{"compound": "rhombohedral Mn3RuS6", "space_group": "R-3", "method": "DFT-r2SCAN", "remark": "not the ground state", "electronic DOS in a window of about ±0.4 eV centered on the Fermi energy [states/eV per atom]": 0.426, "DOS spin polarization near E_F [%]": 86.77, "maximum local spin moment [μ_B]": 3.925}
{"compound": "monoclinic CaN4P2", "space_group": "Cc", "system": "neutral Ca vacancy, 28-atom cell", "method": "DFT-HSE06", "remark": "doubtful", "net μ_spin per cell [μ_B]": 0.001}
{"compound": "Bi3SbGa2Te9", "space_group": "Cm", "system": "sheet, 2 layers", "method": "r2SCAN+rVV10", "remark": "doubtful", "electron affinity (EA) [eV]": 4.69}
{"compound": "hexagonal As2La2Rh", "space_group": "P63/mmc", "system": "Ru on the Rh site, 1 in 6", "method": "DFT-PBEsol", "electronic DOS in a window of about ±0.4 eV centered on the Fermi energy [states/eV per atom]": 0.532}
{"compound": "ScAg3P2O8", "space_group": "C2/m", "method": "DFT-HSE06", "crystal density [g/cm³]": 5.196, "average nearest-neighbor distance [Å]": 1.724, "a-axis length [Å]": 8.791, "b-axis lattice constant [Å]": 5.526, "c [Å]": 7.387, "∠(a, c) of the conventional cell [degrees]": 95.83}
{"compound": "rhombohedral Sc2SeSi", "space_group": "R-3m", "system": "(11-20) surface plane, 3.8 Å film", "method": "DFT-PBEsol", "calculated minimum direct band gap [eV]": 0.344}
{"compound": "rhombohedral Ag5CuSn6", "space_group": "R-3", "method": "DFT-PBEsol", "transverse sound velocity v_t of the polycrystalline aggregate [km s⁻¹]": 1.723, "elastic-constant Debye temperature T_D [K]": 206.5}
{"compound": "trigonal AsBaHMg", "space_group": "P3m1", "system": "(11-20) surface plane, 9.0 Å film", "method": "DFT (LDA)", "IP [eV]": 4.36}
{"compound": "Sr2Bi3", "space_group": "Pnna", "system": "(001) surface, 13.1 Å film", "method": "r2SCAN+rVV10", "remark": "doubtful: it includes the strain energy of another functional's geometry", "surface energy per unit area [J/m2]": 0.76}
{"compound": "U3O8", "space_group": "P-62m", "method": "PBEsol+U+SOC", "remark": "doubtful: the moment doesn't fit the electron count, so bands are partly filled on this k-mesh", "maximum local spin moment [μ_B]": 0.414, "magnitude of the largest atomic orbital magnetic moment [μ_B]": 1.252}
{"compound": "monoclinic ordered Pt2Ge0.2Si0.8", "space_group": "C2/m", "system": "Cu on the Pt site (next to 1 Ge, 6 Pt and 3 Si), 5% Cu", "method": "DFT-PBEsol", "electronic DOS in a window of about ±0.4 eV centered on the Fermi energy [states/eV per atom]": 0.260}
{"compound": "Fe4Pd4Ni5", "system": "(100) film, about 9 Å thick (on the ordered crystal's own axes)", "method": "OFR2", "work function [eV]": 4.53}
{"compound": "tetragonal Co3Sc2Zr", "space_group": "P4/mmm", "method": "DFT-r2SCAN", "electronic DOS in a window of about ±0.2 eV centered on the Fermi energy [states/eV per atom]": 0.377, "DOS spin polarization near E_F [%]": 44.55, "maximum local spin moment [μ_B]": 1.221}
{"compound": "orthorhombic ordered Cd0.5Zn0.5S", "space_group": "Pmc21", "system": "(110) surface plane, 10.2 Å film", "method": "DFT-PBEsol", "electron affinity (EA) [eV]": 4.17}
{"compound": "Hf4CuZn3", "space_group": "P4/mmm", "system": "(110) surface, 6.8 Å film", "method": "DFT-r2SCAN", "remark": "doubtful", "electronic DOS in a window of about ±0.2 eV centered on the Fermi energy [states/eV per atom]": 0.973}
{"compound": "AgNi2Si", "system": "(110)-oriented slab, about 8 Å thick (on the ordered crystal's own axes)", "method": "DFT-PBEsol", "a-axis length [Å]": 3.865, "b-axis lattice constant [Å]": 6.487, "average nearest-neighbor distance [Å]": 2.386, "thickness d from the bottommost to the topmost atom [Å]": 5.968}